Simulation summary

| compound | space group | system | method | result |
|---|---|---|---|---|
| TiW₂Mn | F-43m | - | r2SCAN | E_form 0.02 eV atom⁻¹ |
| In₃Al₂Sb₅ | I-4m2 | V_Sb[0] (next to 2 Al and 2 In), 30-atom cell, from the pure elements | r2SCAN | E_f 3.10 eV |
| SrIrCuZn | R3m | neutral Sr vacancy, 32-atom cell | r2SCAN | density of states N(E) averaged over approximately EF ± 0.4 eV 0.419 states/eV per atom |
| LaCu₂SnSb | - | (110)-oriented slab, about 9 Å thick ({100} on the underlying tetragonal axes), with Au for the outermost Cu | HSE06 | computed energy gap 0.00 eV |
| Zr₅RuCo₄ | P4/mmm | - | r2SCAN | a-axis length 3.221 Å; lattice parameter c 16.10 Å; calculated density 7.885 g cm⁻³; avg. NN distance rNN 2.785 Å; minimum interatomic distance 2.781 Å |
| NbPt₉Ga₂ | P4/mmm | Cd_Ga, 1 in 4 | HSE06 | density of states N(E) averaged over approximately EF ± 0.4 eV 0.380 states/eV per atom |
| LaTi₂Zn₉ | C2/m | V_Ti[0], 36-atom cell | HISS | density of states N(E) averaged over approximately EF ± 0.4 eV 0.300 states/eV per atom; DOS spin polarization near EF -5.32 %; total spin magnetic moment of the cell 7.777 μB; largest local magnetic moment (spin contribution) 1.336 μB |
| (101) CaAu₄Ag₂ surface | I4/mmm | 4.3 Å film | LDA | density of states N(E) averaged over approximately EF ± 0.2 eV 0.351 states/eV per atom |
| HfTa4C5 | I4/m | F substituting for C (next to 2 Hf and 4 Ta), 1 in 15 | PBEsol | substitution energy E_sub -1.32 eV |
| (111) Ti₆Ga₂O surface | Fm-3m | 9.3 Å film | PBEsol | computed energy gap 0.00 eV |
| FePt₃ | P6₃/mmc | Hᵢ[0], 24-atom cell, Pt-rich | PET-OMat-S (machine-learned potential) | E_f 0.48 eV |
| CoNiAl6 | P-6m2 | Zn substituting for Al (next to 3 Ni), 16.7% Zn | PBEsol | density of states N(E) averaged over approximately EF ± 0.4 eV 0.223 states/eV per atom |